compound  symmetry  system  method  remark  result  experiment
YBiO2I2  P4mm  +3% biaxial strain in the (001) plane, other dimensions held  MACE-MPA-0+D3(BJ) (machine-learned potential)  -  lowest optical phonon at the zone centre (negative if imaginary) 25.24 cm⁻¹  -
Rh2O3(II)-type gallium oxide  -  (010) plane strained biaxially by -0.5%  MACE-MPA-0 (machine-learned potential)  -  lowest optical phonon at the zone centre (negative if imaginary) 131.8 cm⁻¹  -
BeAg2GeS4  I-42m  -  PET-OMAD-S (machine-learned potential)  -  lowest optical phonon at the zone centre (negative if imaginary) 60.38 cm⁻¹  -
rhombohedral Sr2AsI  R-3m  -  DFT-PBEsol  -  lowest optical phonon at the zone centre (negative if imaginary) 58.88 cm⁻¹  -
tetragonal BaAuGe3  I4mm  -  MACE-MPA-0 (machine-learned potential)  -  lowest optical phonon at the zone centre (negative if imaginary) 68.25 cm⁻¹  -
monoclinic SbNS  P21/c  -  rVV10  doubtful: the result may have an error that comes from the set-up or the analysis  lowest optical phonon at the zone centre (negative if imaginary) -55.63 cm⁻¹  -
tetragonal PtRhB2  I-4m2  -  PET-MAD-S 1.6 (machine-learned potential)  -  lowest optical phonon at the zone centre (negative if imaginary) 131.4 cm⁻¹  -
chalcopyrite silver aluminum sulfide  I-42d  -  DFT-PBEsol  -  lowest optical phonon at the zone centre (negative if imaginary) 34.90 cm⁻¹; mean electronic relative permittivity 6.144; long-wavelength refractive index (mean over directions) 2.479; birefringence (extraordinary less ordinary index) -0.070  refractive index = 2.3 (chalcopyrite)
rhombohedral YCd2SbO6  R3  under +2.25% shear between [0001] and [11-20]  DFT-PBEsol  -  lowest optical phonon at the zone centre (negative if imaginary) 86.41 cm⁻¹  -
MgCd3Te4  Amm2  -  DFT-PBEsol  -  lowest optical phonon at the zone centre (negative if imaginary) 27.58 cm⁻¹; mean lattice thermal conductivity at 300 K 4.496 W/(m K); mean lattice thermal conductivity at 300 K with a single isotope of each element 4.571 W/(m K)  -
tetragonal Zn5S2Se2Te  I-4m2  -  DFT-r2SCAN  -  lowest optical phonon at the zone centre (negative if imaginary) 50.07 cm⁻¹; mean lattice thermal conductivity at 300 K 10.90 W/(m K); lattice thermal conductivity across the c axis at 300 K 12.73 W/(m K); mean lattice thermal conductivity at 300 K with a single isotope of each element 11.36 W/(m K)  -
tetragonal Ti4Mo  I4/m  -  DFT-r2SCAN  -  lowest optical phonon at the zone centre (negative if imaginary) 56.53 cm⁻¹  -
orthorhombic Ta3NbC2N2  Pmm2  -  DFT-PBEsol  -  lowest optical phonon at the zone centre (negative if imaginary) 98.25 cm⁻¹; electron-phonon coupling constant λ 0.690; electrons' mean free path at 300 K 3.001 nm  -
rhombohedral ordered Sn0.2Ge0.8  R3m  -  GFN1-xTB (tight binding)  -  lowest optical phonon at the zone centre (negative if imaginary) 27.89 cm⁻¹  -
monoclinic zinc pyroarsenate (Zn2As2O7)  C2/m  lattice parameters set to Mn2As2O7 values  DFT-r2SCAN  -  lowest optical phonon at the zone centre (negative if imaginary) -66.26 cm⁻¹  -
monoclinic ordered MnS0.75Se0.25  Cm  lattice parameters set to Cd4S3Se values  DFT-r2SCAN  -  lowest optical phonon at the zone centre (negative if imaginary) 66.21 cm⁻¹  -